crystal	symmetry	functional	result
Ag2 Ba2 Se3	C2/m	r2SCAN+rVV10	electrons per atom (filled shells, Ag 4d) 9.9; band centre from the valence band top (filled shells, Ag 4d) -3.56 eV; electrons per atom (filled shells, Ba 5p) 6.0; band centre from the valence band top (filled shells, Ba 5p) -12.77 eV; electrons per atom (filled shells, Se 4p) 5.2; band centre from the valence band top (filled shells, Se 4p) -2.04 eV
Cu1 Ge1 Ta4	I422	r2SCAN meta-GGA	electrons per atom (filled shells, Ta 5d) 4.1; band centre from the Fermi level (filled shells, Ta 5d) -2.25 eV; electrons per atom (filled shells, Cu 3d) 9.5; band centre from the Fermi level (filled shells, Cu 3d) -4.07 eV; electrons per atom (filled shells, Ge 4s) 1.3; band centre from the Fermi level (filled shells, Ge 4s) -10.13 eV
Bi2 La1 O6	P-31m	r2SCAN meta-GGA	electrons per atom (filled shells, Bi 6p) 1.1; band centre from the Fermi level (filled shells, Bi 6p) -5.45 eV; electrons per atom (filled shells, O 2p) 4.9; band centre from the Fermi level (filled shells, O 2p) -3.66 eV
CoRe2O8·4H2O	P-1	r2SCAN+U+rVV10	electrons per atom (filled shells, H 1s) 0.3; band centre from the valence band top (filled shells, H 1s) -7.53 eV
Mn2ZrTe4	C2/m	r2SCAN+rVV10	electrons per atom (filled shells, Te 5p) 4.6; band centre from the Fermi level (filled shells, Te 5p) -2.94 eV
SrZrP2	R3m	r2SCAN meta-GGA	electrons per atom (filled shells, Zr 4d) 2.7; electrons per atom (filled shells, P 3p) 4.3; band centre from the Fermi level (filled shells, P 3p) -2.34 eV
Ba1 La1 Pd1 Sr2	P4/mmm	r2SCAN meta-GGA	electrons per atom (filled shells, Pd 4d) 9.4; band centre from the Fermi level (filled shells, Pd 4d) -3.37 eV
NiAsO4·H2O	C2/c	r2SCAN+U	electrons per atom (filled shells, As 4p) 1.2; band centre from the valence band top (filled shells, As 4p) -4.74 eV; electrons per atom (filled shells, O 2p) 5.0; band centre from the valence band top (filled shells, O 2p) -2.93 eV